{"compound": "oxygen-vacancy–fluorine complex near the interface of an amorphous Al2O3 film on amorphous InGaZnO4", "system": "depth in a-InGaZnO4 = 6.6 Å, relative to interface 2", "method": "HISS", "remark": "one site in one model; shallow levels aren't counted", "stable charge across the gap of amorphous InGaZnO4 [e]": 1}
{"compound": "oxygen vacancy near the a-SiO2/a-InGaZnO4 interface", "system": "interface 1, depth 1.6 Å into a-SiO2, CN(Si) = 2, CN(Zn) = 1", "method": "HISS", "remark": "one site in one model; shallow levels aren't counted", "stable charge across the gap of amorphous InGaZnO4 [e]": 2}